1. Ru1 Si1 (space group #221), migration of the Al interstitial: r2SCAN meta-GGA magnetic moment of the aluminum atom in the minimum-energy configuration 0 Bohr magnetons, ground-state relaxation volume 25.3 Å³, closest Al-Ru contact in the lowest-energy structure 2.59 angstrom, closest Al-Si contact in the lowest-energy structure 2.70 angstrom